Relaxed structures from a DFT study of Mg on Al's site in ScAl7N8 (Cm)

They can include metastable forms and reference structures, such as a clean host or a free molecule. Learned potentials proposed many of the starting structures, and made any amorphous part.

A periodic cell (Al27MgN32Sc4, charge +1, net moment 2 μB), relaxed in HSE06 with forces of up to 0.11 eV/Å left:
64
Lattice="-5.0116 6.3218 5.4805 5.0116 6.3218 -5.4805 -5.0257 6.3218 -5.484" pbc="T T T"
Al 0.01 11.046 -8.18
N -0.634 9.473 -7.392
Al -2.516 9.472 -7.319
Al -2.453 12.646 -7.307
N -0.543 12.644 -7.295
Al -2.522 15.799 -7.327
Sc 4.929 6.328 -5.483
Mg 0.141 6.351 -5.483
Al -4.974 9.471 -5.459
N -3.041 9.485 -5.47
Sc -0.021 9.465 -5.458
N 2.052 9.465 -5.476
N -2.976 12.644 -5.483
Al -4.98 15.805 -5.471
N -3.028 15.798 -5.466
Al -2.466 11.076 -4.551
Al -2.499 7.884 -4.527
Al 2.587 7.922 -4.526
N -5.57 8.014 -4.471
N -5.621 10.962 -4.513
N -0.587 11.155 -4.507
Al -2.464 14.202 -4.548
N -5.625 14.326 -4.517
N -5.554 17.272 -4.477
N -0.639 7.844 -4.439
Al -4.96 10.968 -2.789
Al -4.97 14.316 -2.788
N -3.105 4.725 -2.69
N 1.945 4.745 -2.727
Al -4.982 7.909 -2.711
N -3.086 7.908 -2.703
Al 0.028 7.887 -2.716
N 1.94 7.888 -2.724
N -3.072 11.044 -2.731
Al 0.026 11.071 -2.749
N -3.075 14.233 -2.732
Al 0.054 4.744 -2.639
N -5.632 12.637 -2.085
N -0.583 12.644 -1.971
N -0.625 6.313 -1.919
N -5.635 9.482 -1.903
Al -7.566 12.637 -1.853
Al -2.455 12.638 -1.872
N -0.529 3.141 -1.815
Al -2.449 3.156 -1.813
Al -2.521 6.318 -1.826
Al -2.443 9.477 -1.819
N -0.527 9.491 -1.81
Al -4.985 6.327 0.027
N -3.032 6.323 0.029
Sc -0.017 6.324 0.014
Sc -5.042 9.532 0.014
N -2.983 9.502 0.006
N -7.999 12.638 -0.015
N -2.82 12.636 -0.009
Al -2.483 4.716 0.937
Al -2.487 7.926 0.938
N -5.589 7.846 0.96
Al -2.41 11.041 0.952
Al -7.613 11.076 0.968
N -5.704 11.162 1.105
N -3.083 4.73 2.743
Al -4.98 7.885 2.728
N -3.084 7.902 2.744

A periodic cell (Al27MgN32Sc4, charge +1, net moment 2 μB), relaxed in DD-RSH-CAM:
64
Lattice="-5.0116 6.3218 5.4805 5.0116 6.3218 -5.4805 -5.0257 6.3218 -5.484" pbc="T T T"
Al 0.007 11.03 -8.186
N -0.619 9.455 -7.39
Al -2.502 9.46 -7.325
Al -2.435 12.64 -7.302
N -0.535 12.642 -7.299
N 2.202 6.321 -5.472
Sc -0.035 9.43 -5.465
Al -4.976 9.472 -5.452
N -3.018 9.476 -5.468
N 2.023 9.459 -5.474
N -2.992 12.644 -5.491
Al -4.976 15.812 -5.454
N -3.017 15.808 -5.47
Al -2.6 7.876 -4.516
Al 2.6 7.919 -4.532
N -5.561 8.01 -4.473
N -5.606 10.968 -4.549
Al -2.467 11.082 -4.548
N -0.575 11.129 -4.531
Al -2.464 14.204 -4.547
N -5.605 14.318 -4.547
N -5.56 17.272 -4.471
N -0.687 7.787 -4.356
Al -4.994 11.057 -2.783
Al 0.039 11.086 -2.758
Al -4.994 14.228 -2.779
N -3.112 4.719 -2.696
Al 0.078 4.687 -2.66
N 1.953 4.741 -2.718
Al -5.004 7.931 -2.706
N -3.111 7.921 -2.695
N 1.957 7.897 -2.716
Al 0.08 7.951 -2.66
N -3.076 11.05 -2.743
N -3.076 14.235 -2.745
N -0.647 6.319 -2.045
N -5.587 12.642 -1.986
N -0.597 12.642 -1.99
Al -2.573 6.319 -1.855
N -5.631 9.508 -1.913
Al -7.463 12.64 -1.853
Al -2.471 12.643 -1.873
Al -2.458 3.143 -1.82
N -0.529 3.132 -1.804
Al -7.514 9.504 -1.848
Al -2.457 9.497 -1.822
N -0.528 9.505 -1.806
Mg -4.887 12.642 -0.092
Al -4.974 6.321 0.019
N -3.009 6.322 0.007
Sc -0.033 6.319 -0.026
Sc -5.048 9.533 0.012
N -2.988 9.505 0.005
N -8.021 12.642 -0.008
Sc -0.096 12.638 -0.02
Al -2.468 4.714 0.933
N -5.584 7.835 0.949
Al -2.469 7.93 0.936
Al -2.41 11.044 0.947
Al -7.611 11.086 0.964
N -5.699 11.17 1.127
N -3.078 4.742 2.737
Al -4.972 7.875 2.721
N -3.076 7.899 2.741
